DFT results

[LAK + Landauer transport] bcc Mo(110) / P63/mmc Al3Ir(11-20) junction, bottom → top, 9:1 surface cells, ε_max = 2.8%, close-packed rows ∥ (remark: the same calculation in r2SCAN missed its lab check on sharp joins of pure metals; an idealized interface): Sharvin-corrected specific resistance = 6.78 fΩ m², mean probability of electron backscattering into the lower Mo for incidence from that side = 90.6 %, mean electron reflection probability for incidence from the upper Al₃Ir = 58.8 %, area-normalized Landauer conductance = 0.1101 ×10¹⁵ S/m²
[PBEsol + Landauer transport] junction of two C11b-phase MoSi₂(110) electrodes with interfacial B at an areal density of 7.1 atoms nm⁻², stack given from the bottom upwards, close-packed rows aligned (remark: the same calculation in r2SCAN missed its lab check on sharp joins of pure metals; an idealized interface; sensitive to the cell, as the crystal has few channels; a lower structure may exist): Sharvin-corrected specific resistance = 3.04 fΩ m², mean probability of electron backscattering at the interface = 26.9 %, area-normalized Landauer conductance = 0.08865 ×10¹⁵ S/m²
[LAK + Landauer transport] Σ25 (534)[11-2] symmetric tilt grain boundary in bcc Mo (remark: the same calculation in r2SCAN missed its lab check): Sharvin-corrected specific resistance = 0.815 fΩ m², mean probability of electron backscattering at the interface = 48.5 %, area-normalized Landauer conductance = 0.5953 ×10¹⁵ S/m²
[PBEsol + SOC + Landauer transport] the C11b WSi2(110) / one sheet of graphene / C11b WSi2(110) junction, listed from the bottom up, matched at 4:13:4 surface cells, strained by up to 1.2%, each crystal's close-packed rows turned from the last one's by 16° then 16°, taking the sheet's zigzag rows (remark: the same calculation in r2SCAN missed its lab check on sharp joins of pure metals; an idealized interface; sensitive to the cell, as the crystal has few channels; a lower structure may exist): Sharvin-corrected specific resistance = 29.5 fΩ m², mean probability of electron backscattering at the interface = 80.3 %, area-normalized Landauer conductance = 0.02725 ×10¹⁵ S/m²